| Compound | Symmetry | System | Functional | Remark | Result |
|---|---|---|---|---|---|
| cadmium indium gallium oxide (CdInGaO4) | Cm, No. 8 | - | hybrid DFT (HSE06) | - | computed widest gap near the Fermi level 2.022 eV; computed gap between filled and empty levels 2.022 eV |
| CaMg8Al4 | C2/m | neutral Mg interstitial, 26-atom cell, from the pure elements | MS-B86bl | doubtful: it includes the strain energy of another functional's geometry | formation energy 2.16 eV |
| Sc15BiTe4Se4 | P1 | - | HISS | - | density of states within about 0.4 eV of the Fermi level 0.613 states/eV per atom |
| MgZr3Pt2PdIn2 | Cm | neutral Zr vacancy (13-fold site), 27-atom cell | r2SCAN+SOC | - | density of states within about 0.4 eV of the Fermi level 0.548 states/eV per atom |
| YCuOSe | P4/nmm, No. 129 | - | DFT-LDA | - | hole mass (harmonic mean over directions) 0.511 m_e |
| zirconium indium carbide (Zr3InC) | C2/m, No. 12 | (100)-oriented surface, slab thickness = 9.7 Å | DFT (PBEsol) | - | density of states within about 0.2 eV of the Fermi level 0.854 states/eV per atom |
| VHf2Se2S4 | C2/m, No. 12 | - | rVV10 | - | magnetic moment 0.12 μB per atom |
| 4H-zinc sulfide | P6_3mc, No. 186 | bromine substituting for sulfur (site 1 of 2), 1/16 substitution | DFT-LDA | - | substitution energy 2.03 eV |
| IrRh2In4 intermetallic | R-3m, No. 166 | (10-11)-oriented surface, slab thickness = 11.5 Å | optB88-vdW | - | density of states within about 0.2 eV of the Fermi level 0.615 states/eV per atom |
| CaLa4Ag5 intermetallic | P4/mmm, No. 123 | (110)-oriented surface, slab thickness = 10.5 Å | BLYP | - | density of states within about 0.2 eV of the Fermi level 1.084 states/eV per atom |
| Cr | Im-3m | Co substituting for Cr, 3.12% Co | DFT (PBEsol) | - | density of states within about 0.4 eV of the Fermi level 0.776 states/eV per atom; spin polarisation near the Fermi level 5.99 %; net spin moment of the cell 2.153 μB; largest spin moment on one atom 1.003 μB |
| NbMo4WCN5 | Pm, No. 6 | - | PET-MAD-S 1.6 (machine-learned potential) | - | shear modulus (Hill average) 128.3 GPa; Young's modulus (Hill average) 330.9 GPa; highest zone-centre vibration of the computed cell 565.4 cm⁻¹; energy of mixing from NbW5CN5 and NbMo5CN5 in the Pm structure -8.759 meV/atom; Poisson's ratio (Hill average) 0.289; longitudinal speed of sound in a polycrystal 6.590 km/s |